compound & symmetry & theory & magnetic anisotropy constant [MJ/m³] & magnetic anisotropy energy [meV per magnetic atom] \\
\hline
HfZrMnCo & F4̄3m & r2SCAN with spin–orbit coupling & 1.06 & 0.21 \\
Ti₂Co₃Ge₂ & R3m & r2SCAN with spin–orbit coupling & 0.17 & 0.098 \\
Nb₃Fe₈Ga & P3m1 & r2SCAN with spin–orbit coupling & -0.013 & -0.0017 \\
Ti2MnCo & Fm-3m & r2SCAN with spin–orbit coupling & 0.015 & 0.0047 \\